First-principles data

| Crystal | Symmetry | System | Method | Remark | Result |
|---|---|---|---|---|---|
| reaction FeF₂(CO)₃(g) + e⁻ → FeF₂(CO)₂(g) + CO⁺(g) + 2e⁻ | - | - | PBE0-D3(BJ)//ωB97X-D3(BJ) | not checked against measurements | thermochemical threshold energy at 0 K 14.20 eV |
| gas-phase reaction Pd(EtCp)2 → Pd(EtCp) + EtCp | - | - | a collision-limit estimate on r2SCAN-D4//PBE0-D3(BJ) | not checked against measurements; a ground state's spin is unsure | log10 of an upper bound on the high-pressure rate constant in s⁻¹ (200 °C) -8.3; log10 of an upper bound on the high-pressure rate constant in s⁻¹ (300 °C) -3.3; log10 of an upper bound on the high-pressure rate constant in s⁻¹ (400 °C) 0.2 |
| the reaction CuH* + H* → Cu* + H2* on Al-terminated θ-CuAl2(001) | - | - | r2SCAN+rVV10//rev-vdW-DF2 | the same calculation in rev-vdW-DF2 missed its lab check; the saddle is only one stage's, and another may be higher; a lower minimum lies just before the saddle; DFT didn't follow the whole path | activation barrier from the separately adsorbed reactants 0.52 eV |
| AlN | P6₃mc, no. 186 | ordered alloy formed by replacing 1 out of every 6 Al atoms with Y, wurtzite structure, neutral Al5YN6 cell of symmetry P31m, in tension along [0001], other stresses relaxed | DFT (r2SCAN) | - | transverse strain (along [2-1-10], at 14.3% tensile strain) -2.1 %; transverse strain (along [2-1-10], at 15% tensile strain) -2.2 %; transverse strain (along [2-1-10], at 15.6% tensile strain) -2.2 %; transverse strain (along [2-1-10], at 16.2% tensile strain) -2.2 % |
| 5-atom Cu cluster on hydroxylated monoclinic HfO2(-111), with 2.3 terminal OH and 2.3 bridging OH per nm² | - | lowest form found, unreacted with the surface | DFT (PBEsol) | the same calculation in r2SCAN+rVV10 missed its lab check; the flat form isn't level | binding energy per atom against isolated adatoms (positive if bound) 1.38 eV; energy to detach one atom as an isolated adatom 1.14 eV; energy per atom relative to the bulk metal 1.49 eV; binding energy per atom against free atoms (positive if bound) 2.59 eV; energy to split into adsorbed clusters of 3 and 2 atoms 1.16 eV |
| beta-Si₃N₄ | - | complex formed by hydrogen at an interstitial site and a boron atom occupying a silicon lattice site (Hᵢ–B_Si), net spin 0 μB at charge 0 and 1 μB at charge -1, in a metastable form at charge -1 | HISS + one-dimensional multiphonon theory with HSE06 coupling | it has rearranged away from the named sites; one charge is never the lowest (negative U); one vibration describes it poorly; such values missed their lab check badly, and real capture can be far faster | direct multiphonon capture cross-section at 300 K (electron capture at charge 0) 2e-15 cm² |
| Ge | - | substitutional iodine (I_Ge) | hybrid DFT (HSE06) | this method missed its lab check | lowest stable charge 0.00 e |
| bare (110) face of tungsten | - | reaction BuNH2 → C4H10N* + H* (by N-H scission; BuNH2 = butylamine), 1.13 nm² cell | optB88-vdW//r2SCAN+rVV10 | not checked against measurements | reaction energy (from the separated reactants to the adsorbed products) -2.35 eV |
| amorphous GaZnO_x (Ga/Zn = 1/1) | - | O atom (neighbours Ga at 1.86 Å (which has 5 O), Zn at 1.92 Å (4 O), Zn at 1.95 Å (3 O); 5.43 Å from the defect) at an O vacancy holding one H (charge 0; as H on metal; the missing O was bonded to 2 Ga and 2 Zn; nearest metals Zn at 1.9 Å, Zn at 2.0 Å, Ga at 2.4 Å, Ga at 2.4 Å and Zn at 3.1 Å) | DFT (r2SCAN) | a learned potential made the glass; this form is never the stable one in HSE06 | net s spin on the atom (in its PAW sphere) 0.005 electrons; net p spin on the atom (in its PAW sphere) 0.049 electrons |
| gas-phase dissociation WCp(CO)(NO) → WCp(CO) + NO | - | - | B2GP-PLYP-D3(BJ)//ωB97X-D3(BJ) | not checked against measurements; a ground state's spin is unsure | bond dissociation energy at 0 K 4.70 eV |
| half-monolayer (2×1) phase of O in triply coordinated sites on Mo(110) | - | C atom (bonded to 3 C) of intact adsorbed benzaldehyde, coverage 0.89 per nm² | RPBE ΔSCF on r2SCAN+rVV10 geometries | not checked against measurements | core-level C 1s binding-energy shift (relative to C bonded to 3 C in gaseous benzaldehyde, after adding the adsorbate-free surface's work function) -1.68 eV |
| 4H-SiC | - | complex formed by oxygen at an interstitial site and silicon on the carbon site (Oᵢ–Si_C), 4H polytype, charge +2, C1 symmetry, local vibrational mode: the highest of 5, mostly of atoms other than the defect's O and Si, in a phonon gap | DFT (r2SCAN) | its lab check passed, but had no case like this | isotope shift of the harmonic wavenumber (³⁰Si in place of ²⁸Si at the defect's Si) -1.4 cm-1; isotope shift of the harmonic wavenumber (¹³C in place of ¹²C at a C 2.32 Å from the defect's Si) -6.9 cm-1 |
| hydrogenated a-SiCN containing 39 atom % H (Si₃₆N₂₂C₂₈H₅₄ supercell) | - | reaction Si-N + HF → Si-F + H-N of one molecule with one Si-N bond, lowest found in a search over such bonds | PBE0-D3(BJ) on r2SCAN+rVV10 geometries | the same calculation in r2SCAN+rVV10 missed its lab check on reaction energies; the glass is a bond-switching model | reaction energy (from the free gas and the empty glass, negative if favourable) -2.08 eV |
| Al₇BN₈ | Cm, no. 8 | zinc at an interstitial site (Znᵢ), an ordered alloy | hybrid DFT (HSE06) | a lower state may be missing; the guest may have taken a host atom's site; this method missed its lab check on levels | zero phonon line (hole capture at charge +1) 2.83 eV; relaxation energy (hole capture at charge +1) 1.36 eV; mean phonon energy (hole capture at charge +1) 87 meV; lower bound on the Huang Rhys factor (hole capture at charge +1) 15.6; classical barrier to nonradiative capture (hole capture at charge +1) 0.39 eV; emission peak if radiative (hole capture at charge +1) 1.46 eV |
| ScSi | Cmcm | (021) surface, outer planes as cut: Sc/Si/Si/Sc at depths of 0.0/1.1/1.6/2.8 Å, axes: 4.0 × 9.9 × 3.7 Å | optB88-vdW//rev-vdW-DF2 | not checked against measurements | work function 2.7 eV |
| Cl occupying the oxygen site in a-In₂O₃ | - | at an O site originally bonded to In at 2.12 Å, In at 2.15 Å, In at 2.17 Å, In at 2.47 Å | DD-PBE0 | a learned potential made the glass; not checked against measurements; one site in one model | reaction energy of filling the O vacancy (negative if favourable) (from ½Cl2, charge 0 when empty and +1 when filled, Fermi level at the conduction band minimum) -1.79 eV; reaction energy of filling the O vacancy (negative if favourable) (from ½Cl2, charge +2 when empty and +1 when filled, Fermi level at the conduction band minimum) -1.56 eV |